Simulation summary

Sr2ZrO4 (#55), native Sr interstitial (Sr_{i}); r²SCAN with HSE06 band edges (remark: further charges may be stable); unpaired-electron count n_unp at a net charge of +2: 0.00; unpaired-electron count n_unp at a net charge of +1: 1; unpaired-electron count n_unp at a net charge of 0: 0.00
ordered SrSe0.2S0.8 (#12), Tb replacing Sr (Tb_{Sr}), 4i site, fractional coordinates 0.4, 0, 0.6, growth regime where this defect forms most readily; r²SCAN+rVV10 with HSE06 band edges (remark: further charges may be stable); formation energy at the VBM for charge state +1: -2.55 eV; formation energy at the VBM for charge state 0: 0.69 eV
SiC, migration of the Fe interstitial, 4H, 2+ charge state; DFT-r2SCAN (remark: At the highest saddle the closed shell isn't the lowest electronic state; If the spin changes on the way, to 4 unpaired electrons, the barrier in r2SCAN could be as low as 2.48 eV; If the spin changes on the way, to 4 unpaired electrons, the barrier in HSE06 could be as low as 2.27 eV; If the spin changes on the way, to 2 unpaired electrons, the barrier in r2SCAN in the smaller cell could be as low as 2.63 eV; this method missed its lab check); activation energy for migration in the (0 0 1) plane: 3.13 eV
monoclinic ZrO2 (P21/c), N on O's site next to a vacancy of O; DFT-HSE06; metastable (5+/4+) transition level above the valence band: 1.22 eV; metastable (5+/4+) transition level below the conduction band: 3.98 eV; metastable (4+/3+) transition level above the valence band: 1.48 eV; metastable (4+/3+) transition level below the conduction band: 3.72 eV; metastable (3+/2+) triple donor level above the valence band: 1.71 eV; metastable (3+/2+) triple donor level below the conduction band: 3.50 eV
SnSiSe3 (P21/c), Se on Si's site; r²SCAN+rVV10 with HSE06 band edges (remark: further charges may be stable); (2+/0) transition level above the valence band: 0.40 eV; (2+/0) transition level below the conduction band: 1.81 eV; (-/2-) double acceptor level above the valence band: 1.09 eV; (-/2-) double acceptor level below the conduction band: 1.12 eV; (2-/3-) triple acceptor level above the valence band: 1.27 eV; (2-/3-) triple acceptor level below the conduction band: 0.94 eV
BaLa2ZnS5 (#140), vanadium replacing Zn, under the most favorable growth conditions for the defect; r²SCAN with HSE06 band edges (remark: further charges may be stable); energy of defect formation with the Fermi level at the gap centre: 0.37 eV
Mg2Au3Al(130) surface (#65), terminated by a half-occupied layer of Au over Au and Mg2Al; DFT-r2SCAN; electron work function: 4.47 eV
Au(SeO3)Cl (#2), S replacing Cl (S_{Cl}), crystallographic site 2i, (x, y, z) = (0.27, 0.2, 0.43); r²SCAN+rVV10 with HSE06 band edges; spectral width of the emission at room temperature (h⁺ capture, initial q = -1): 0.37 eV
W2As3 (C2/m), (001) surface, ending in WAs over As; DFT-r2SCAN; outward shift δz of outer As atoms with respect to mid-slab: 0.15 angstrom; outward shift δz of outer W atoms with respect to mid-slab: -0.22 angstrom
cubic antiperovskite Ba3SnO, dilute Si impurity; r²SCAN+rVV10 (remark: it replaces Sn; with a chemical potential of -2.71 eV for the replaced atom); enthalpy of dissolution of the solute from its elemental form: -1.37 eV
Ga3AlN4 (Cm), Si on Ga's site, site 2a at 0 0 0; r²SCAN with HSE06 band edges (remark: further charges may be stable); (+/0) donor level above the valence band: 3.69 eV; donor ionization energy (+/0): 0.04 eV
KPt2S3 (R-3m), As on S's site, in the growth that favours it most; r²SCAN with HSE06 band edges; energy of defect formation with the Fermi level at the gap centre: 1.29 eV